Calculated properties

[revPBE] 3R-InCuO2, Co-on-In substitution, 1/7 substitution (remark: doubtful: it includes the strain energy of another functional's geometry): energy of substitution = 2.3 eV
[r²SCAN] tetragonal Rh2CuSe4 (space group I4_1/amd, #141), Bi-on-Se substitution, 1/16 substitution: energy of substitution = 0.9 eV
[GGA-PBEsol] In2Ga4PAs5 (space group Pmm2), Al substituting for Ga (next to 3 As and 1 P), 1 in 8: energy of substitution = -0.3 eV
[GGA-PBE] triclinic GaInS3 (space group P1, #1), Pb-on-In substitution (4-fold site), 1/6 substitution: energy of substitution = 1.5 eV